Calculations on cubic La4Rh3 (I-43d) with DFT-PBEsol (remark: doubtful: the average over energy may be far from the value at the Fermi level itself, and can even change the other way) yield a density of states within about 0.4 eV of the Fermi level of 0.564 states/eV per atom.
Calculations on triclinic Zr10Mo10B2C13 (P1) (far pair) with HISS yield a density of states within about 0.4 eV of the Fermi level of 0.353 states/eV per atom.
Calculations on a neutral O interstitial in BaCu (R-3m) (28-atom cell) with HSE12 (remark: doubtful: the average over energy may be far from the value at the Fermi level itself, and can even change the other way) yield a density of states within about 0.4 eV of the Fermi level of 0.540 states/eV per atom.
Calculations on HfSTe (Pm) with DFT (LDA) yield a density of states within about 0.4 eV of the Fermi level of 0.178 states/eV per atom.
With HSEsol, we obtain for Cd substituting for Mg in Mg2Cu3Ge (P63/mmc) (1 in 12) a density of states within about 0.4 eV of the Fermi level of 0.164 states/eV per atom.
Calculations on rhombohedral Y8C3NSe4 (R-3m) with DFT-HSE06 yield a density of states within about 0.4 eV of the Fermi level of 0.142 states/eV per atom.
With r2SCAN+rVV10, we obtain for rhombohedral La2FePdO6 (R-3) (remark: not the ground state) a density of states within about 0.4 eV of the Fermi level of 0.182 states/eV per atom, a spin polarisation near the Fermi level of -96.85 % and a largest spin moment on one atom of 3.716 μB.
Calculations on Sn-site In in tetragonal Pd5SnP (P4/mmm) (1 in 4) with DFT-PBEsol yield a density of states within about 0.4 eV of the Fermi level of 0.354 states/eV per atom.
With DFT-r2SCAN, we obtain for Cu-site Mo in rhombohedral LaCuO3 (R-3c) (1 in 8) a density of states within about 0.4 eV of the Fermi level of 0.243 states/eV per atom.
With DFT-PBEsol, we obtain for a neutral Fe-on-Sn antisite in FePd9Sn2 (P4/mmm) (24-atom cell) a density of states within about 0.4 eV of the Fermi level of 0.785 states/eV per atom, a spin polarisation near the Fermi level of -24.44 %, a net spin moment of the cell of 13.4 μB and a largest spin moment on one atom of 3.421 μB.
Calculations on Bi-site Ag in hexagonal Ti6ZnBi (P-6m2) (1 in 6) with HISS yield a density of states within about 0.4 eV of the Fermi level of 0.556 states/eV per atom.
Calculations on Zn-site Ga (9-fold site) in orthorhombic LaRh2Zn5 (Immm) (1 in 20) with HISS yield a density of states within about 0.4 eV of the Fermi level of 0.376 states/eV per atom.
With DFT-PBEsol, we obtain for Pd-site Cd (12-fold site) in tetragonal HfPd5Al (P4/mmm) (1 in 20) a density of states within about 0.4 eV of the Fermi level of 0.138 states/eV per atom.
With DFT-r2SCAN, we obtain for Ta-site Nb in tetragonal Ti2TaSb (P42/mmc) (1 in 8) a density of states within about 0.4 eV of the Fermi level of 1.220 states/eV per atom.
Calculations on In-site Hg (site 1 of 3) in monoclinic In6GaSb7 (C2/m) (1 in 18) with DFT (LDA) yield a density of states within about 0.4 eV of the Fermi level of 0.579 states/eV per atom.
With DFT (LDA), we obtain for orthorhombic Mg2Au3Ag3 (Immm) a density of states within about 0.4 eV of the Fermi level of 0.281 states/eV per atom.
With HISS, we obtain for a neutral Cu monovacancy in tetragonal CaCu4Si3 (P4/mmm) (32-atom cell) a density of states within about 0.4 eV of the Fermi level of 0.290 states/eV per atom.
Calculations on Ti-site Sc in Heusler TiPd2Al (1 in 8) with BEEF-vdW yield a density of states within about 0.4 eV of the Fermi level of 0.752 states/eV per atom.
Calculations on orthorhombic Ti3TaMo8 (Immm) with DFT-HSE06 yield a density of states within about 0.4 eV of the Fermi level of 0.607 states/eV per atom.
With DFT-PBEsol, we obtain for a neutral In monovacancy (12-fold site) in orthorhombic IrIn3 (Cmcm) (24-atom cell) a density of states within about 0.4 eV of the Fermi level of 0.423 states/eV per atom.
With DFT-PBEsol, we obtain for a neutral Ta monovacancy (site 2 of 3) in orthorhombic Ta3Mo (Pmma) (32-atom cell) a density of states within about 0.4 eV of the Fermi level of 0.949 states/eV per atom.
With r2SCAN+SOC, we obtain for the neutral H interstitial in rhombohedral Sc4IrNi2 (R-3m) (28-atom cell) a density of states within about 0.4 eV of the Fermi level of 0.518 states/eV per atom.
With DFT-HSE06, we obtain for tetragonal Cu3Sn (I4/mmm) a density of states within about 0.4 eV of the Fermi level of 0.213 states/eV per atom.
With DFT-PBEsol, we obtain for Pt-site Ag in tetragonal RuPtNi2Al4 (P4/mmm) (1 in 4) a density of states within about 0.4 eV of the Fermi level of 0.402 states/eV per atom.